First-principles data

Calculations on the reaction N-H* + Si2Cl6 → N-Si(SiCl3)Cl2* + HCl on a-Si3N4 slab terminated by NH2 (4.3 nm⁻²) and NH (4.3 nm⁻²) (1.16 nm² cell) with rev-vdW-DF2//r2SCAN+rVV10 (remark: r2SCAN+rVV10 missed its lab check on barriers; its edge-sharing tetrahedra may be unusually reactive; one patch of a glass that a learned potential made; the slab has a lower form) yield a transition-state energy referenced to the reactants at infinite separation of -0.46 eV.
Calculations on the reaction Si-O + HF → Si-F + H-O of one molecule with one Si-O bond in amorphous SiO2 (at one 1.62 Å bond picked for a low transition state, with the attacked Si bonded to 4 O, and the leaving O to 2 Si at an angle of 128° to the bond) with PBE0-D3(BJ) on r2SCAN+rVV10 geometries (remark: barely checked against measurements; a learned potential made the glass; probably about 0.2 eV too low, to judge by coupled cluster on molecules; the highest of 2 saddles) yield a TS energy (relative to the isolated molecule and bare glass) of 0.59 eV and an Ea (from the molecule's lowest state next to the bond) of 0.94 eV.
With optB88-vdW//r2SCAN+rVV10, we obtain for the reaction HfCl4 → HfCl3* + Cl* at a full inhibitor layer of diethyl disulfide (bound by Et2S2 → 2 C2H5S*; 2.7 per nm²), less one molecule per cell, on W(110) (clean surface) (1.48 nm² cell) (remark: not checked against measurements; the inhibitors move aside, over an unknown barrier; the top may be a constrained point on the way into the layer) a transition-state energy referenced to the reactants at infinite separation of -0.71 eV and a change in transition-state energy on inhibition, inhibited minus uninhibited, most favourable site on each surface of 1.73 eV.
Calculations on the reaction O-H* + HfCp2Me2 → O-Hf(C5H5)Me2* + CpH (HfCp2Me2 = bis(cyclopentadienyl)dimethylhafnium) on amorphous Al2O3 with 7.2 OH per nm² (1.11 nm² cell) with r2SCAN+rVV10 (remark: this method missed its lab check on barriers; a lower path may exist; one patch of a glass that a learned potential made; the slab has a lower form) yield a transition-state energy referenced to the reactants at infinite separation of -0.19 eV.
With HSE06-D3(BJ)//r2SCAN+rVV10, we obtain for the reaction O-[C6H11]* + Ru(EtCp)2 → O-Ru(EtCp)* + [C6H11]EtCp (Ru(EtCp)2 = bis(ethylcyclopentadienyl)ruthenium) at a full inhibitor layer of 3-hexyne (bound by hexyne + H* → C6H11*; 2.5 per nm²), less one molecule per cell, on amorphous HfO2 with 6.7 OH per nm² (1.19 nm² cell) (remark: not checked against measurements; one patch of a glass that a learned potential made) a transition-state energy referenced to the reactants at infinite separation of 2.72 eV, a ΔE, separated reactants → adsorbed products of 1.81 eV and a reaction energy including product desorption, relative to the separated reactants of 2.84 eV.
With r2SCAN+rVV10, we obtain for the reaction HfCp2Cl2 → Hf(C5H5)2Cl* + Cl* (HfCp2Cl2 = dichlorobis(cyclopentadienyl)hafnium) at a full inhibitor layer of (dimethylamino)trimethylsilane (bound by SiMe3(NMe2) → SiC5H14N* + ½ H2; 1.9 per nm²), less one molecule per cell, on Ru(0001) (clean surface) (1.57 nm² cell) (remark: not checked against measurements; from a constrained structure, not a true saddle) a transition-state energy referenced to the reactants at infinite separation of -1.32 eV, an activation barrier from the adsorbed state of 0.54 eV and a change in transition-state energy on inhibition, inhibited minus uninhibited, most favourable site on each surface of 0.93 eV.